Calculated properties

1. VW (Pm-3m): DFT-PBE theoretical VBM–CBM gap 0.00 eV
2. pyrite-type PdS₂ (#205): WC N(E) within ~0.4 eV of EF 0.562 states/eV per atom
3. tetragonal cadmium zinc telluride (Cd₂ZnTe₃) (#119), uniaxial [001] strain of -3%: DFT-r2SCAN (remark: without LO-TO splitting) top zone-centre optical mode 170 1/cm
4. tetragonal strontium titanium tin oxide (Sr₂TiSnO₆) (#87), uniaxial [100] strain of +1.6%: DFT-PBEsol lowest zone-centre optic mode frequency (negative when imaginary) -69.56 1/cm
5. orthorhombic niobium molybdenum selenide (Nb₃MoSe₈) (#25), (010) in-plane biaxial strain of +1.5%: DFT-PBE (remark: doubtful: the k-mesh, or the interpolation on it, may be too coarse) N(E) within ~0.4 eV of EF 0.625 states/eV per atom
6. trigonal Ge₃C (#156): DFT-PBE V/N 19.4 Å^3/atom
7. InGa2PBi2 (I-4m2): MACE-MPA-0 (machine-learned potential) (remark: doubtful: it relaxed to a cell whose proportions differ from the given one's by over 8%) arithmetic mean of the Voigt and Reuss shear moduli 9.46 GPa, modulus of elasticity (Hill average) 26.43 GPa, C11 52.91 GPa, C12 31.36 GPa, C13 40.72 GPa, C33 63.06 GPa
8. tetragonal zinc manganese arsenide (Zn₇MnAs₄) (#111), 1 GPa: DFT-PBE V/N 19.5 Å^3/atom
9. face-centered cubic Pt: DFT-PBE N(E) within ~0.2 eV of EF 1.885 states/eV per atom, average vF 4.085 10⁵ m/s, arithmetic mean of the Voigt and Reuss shear moduli 55.16 GPa, modulus of elasticity (Hill average) 154.0 GPa, C11 302.4 GPa, C12 217.5 GPa; vs experimental value: shear modulus 64.2 GPa (pure, drawn), Young's modulus 168 GPa (isotropic), C11 347 GPa (fcc), C12 251 GPa (cubic, single crystal, 298 K)
10. tetragonal GeSc₂Se₂Te₂ (#119), (001) in-plane biaxial strain of -2.4%: DFT-r2SCAN average electron effective mass 0.45 mₑ
11. monoclinic Ir-Rh-Pd compound IrRhPd₂ (#12), uniaxial [001] strain of -2%: DFT (LDA) N(E) within ~0.2 eV of EF 1.437 states/eV per atom, average vF 3.456 10⁵ m/s
12. trigonal K₂Li₂TeSe₃ (#156), 0.5 GPa: PBE+D3(BJ) theoretical VBM–CBM gap 0.40 eV
13. cubic SrZrO₃, 6 GPa: PET-MAD-S 1.6 (machine-learned potential) lowest zone-centre optic mode frequency (negative when imaginary) -60.84 1/cm
14. hexagonal rhenium molybdenum telluride (ReMoTe₄) (#187): rev-vdW-DF2 ρ_calc 8.587 g/cm3, mean NN distance 2.718 Å, unit cell dimension a 3.593 Å, c 13.71 Å, mean distance d_avg of the 6 nearest atoms from the Re site 2.694 Å
15. NbRu2Al (P4/mmm), +2.4% uniaxial strain along [100], other dimensions held: DFT-PBEsol N(E) within ~0.2 eV of EF 0.319 states/eV per atom
16. trigonal ordered Ge₀.₆₂₅Si₀.₃₇₅ (#156): GFN1-xTB (tight binding) V/N 23.4 Å^3/atom
17. alpha-CsPbI3 (Pm-3m): DFT-r2SCAN B0 17 GPa; vs experimental value: CsPbI3 (orthorhombic Pnma): bulk modulus 27.7 GPa (298 K, synchrotron XRD)
18. NbWS2Se2 (Cm): DFT (LDA) N(E) within ~0.2 eV of EF 0.504 states/eV per atom
19. monoclinic ordered W₀.₇₅Mo₀.₂₅ (#10), uniaxial [100] strain of +0.75%: TPSS N(E) within ~0.2 eV of EF 0.478 states/eV per atom
20. NaZnAs (P4/nmm): DFT-PBEsol lowest zone-centre optic mode frequency (negative when imaginary) 66.67 1/cm
21. orthorhombic AlInGa₆Sb₆As₂ (#44), uniaxial [010] strain of -2.4%: PET-OMat-S+D3(BJ) (machine-learned potential) elastic strain energy 3.955 meV atom⁻¹, uniaxial stress (+ tensile, − compressive) -1.896 GPa
22. cubic sodium lanthanum tin oxide (NaLaSn₂O₆) (#225): DFT-HSE06 theoretical VBM–CBM gap 3.39 eV
23. rhombohedral lithium tantalum niobium oxide (Li₂TaNbO₆) (#146): HSE06@PBE theoretical minimum direct energy gap 5.515 eV
24. rhombohedral ordered Sc₀.₆Al₀.₄N (#166), (0001) in-plane biaxial strain of -4.5%: PW91 (remark: doubtful: the gap is so narrow that the bands may be crossed or inverted) theoretical minimum direct energy gap 0.891 eV
25. orthorhombic ordered Si₀.₅Sn₀.₅ (#25): DFT-PBEsol B0 60 GPa
26. hexagonal B₄N₃P (#187): PBE+D3(BJ) V/N 10.6 Å^3/atom
27. AuCu3Sn4 (C2/m): PET-MAD-S 1.6 (machine-learned potential) (remark: without LO-TO splitting) top zone-centre optical mode 221 1/cm
28. rhombohedral ordered In₀.₂Al₀.₈Sb (#160), 1 GPa: DFT-PBEsol V/N 29.8 Å^3/atom
29. rhombohedral PbAs₂S₂Te₂ (#166): DFT (LDA) E_form -0.28 eV per atom
30. orthorhombic CsCdF₂I (#47), (001) in-plane biaxial strain of -0.5%: PBE+D3(BJ) average electron effective mass 0.35 mₑ
31. Na2BaNCl (P4/mmm): DFT-PBEsol lowest zone-centre optic mode frequency (negative when imaginary) 26.70 1/cm
32. trigonal cobalt nickel titanium germanide (Co₂Ni₂TiGe) (#156), 5 GPa: DFT (LDA) N(E) within ~0.2 eV of EF 0.702 states/eV per atom